Calculated properties

| formula | functional | remark | ΔE$_r$ (each adsorbed species calculated separately) [eV] |
|---|---|---|---|
| the reaction Al(CH3)3* + WOF4* → Al(CH3)3F* + WOF3* on W(110) | RPBE//rev-vdW-DF2 | this method puts whole depositions too far uphill; a pose with a barely broken bond is lower | -0.75 |